PBEsol on HSE06 geometries predicts that an iron-on-boron substitution (FeB) in cubic BN (charge -1, spin 2, about D2d symmetry) (remark: not a gapped ground state in this method) has a N↑ − N↓ summed over all B atoms of 0.26 electrons, a N↑ − N↓ summed over all Fe atoms of 3.02 electrons and a N↑ − N↓ summed over all N atoms of 0.72 electrons.